DFT results

crystal, symmetry, system, method, remark, result
WMoS₂Se₂, R3m, "substitutional Cl impurity at the S site (Cl_S) (next to 3 W), 1 out of 8", r²SCAN+D3(BJ), -, lattice constant a 3.236 Å; lattice constant c 38.03 Å; mean distance from the doped site to its 3 nearest neighbours 2.518 Å; change in volume per atom -0.039 %
Cd₂ZnS₃(11-20), P3m1, 8.1 Å thick film, HSE06+D3(BJ), -, calculated band gap 2.9 eV
Ta₂VNbO₁₀, Amm2, -, PET-OMat-S (machine-learned potential), -, highest zone-centre vibration of the computed cell 976.9 cm⁻¹
GeSiO₄(100), Cmmm, 9.1 Å thick film, WC, -, ionization energy 7.8 eV
FeCo₂, Cmcm, -, EAM (force field), -, volume 11 Å³ per atom
BiSbTe₃, P2/m, "two-dimensional (2D) nanosheet, thickness of 2 layers", LDA, -, electron affinity 4.4 eV
cubic lithium sulfide, -, "substitutional Cd impurity at the Li site (Cd_Li), 1 out of 32", PBE, -, lattice constant a 5.758 Å; mean distance from the doped site to its 4 nearest neighbours 2.729 Å; change in volume per atom 3.064 %
strontium oxide, -, "slab cut parallel to the (001) plane, ca. 13 Å thick, outermost strontium exchanged for manganese", PBEsol, -, magnetic moment 1.0 μB per atom
wurtzite magnesium telluride(10-10), -, 12.0 Å thick film, PBE+D3(BJ), -, ionization energy 5.8 eV
Hf2TiN3, Immm, -, vdW-DF2, -, density of states within about 0.2 eV of the Fermi level 0.384 states/eV per atom
InGaAl₂N₄, P-42m, -, r2SCAN, -, lattice constant a 4.557 Å; lattice constant c 4.554 Å
SnSi₃C₄, P-43m, "substitutional Al impurity at the Sn site (Al_Sn), 1 out of 8", PBE+D3(BJ), doubtful, net spin moment of the cell 0.992 μB
SnBiSbTe4, R3m, "sheet, 1 layer", rev-vdW-DF2, -, formation energy -0.2 eV per atom
Hg₄ZnCdTe₆, C2, -, PET-OMAD-S (machine-learned potential), -, transverse speed of sound in a polycrystal 1.263 km/s; elastic Debye temperature 136.6 K
CdZnS₂(11-20), P3m1, 7.9 Å thick film, LDA, -, electron affinity 4.3 eV
NbCoTe₂, -, "substitutional Ni impurity at the Co site (Ni_Co) in a sheet, 1 out of 8", PBE, -, calculated gap between filled and empty levels 0.000 eV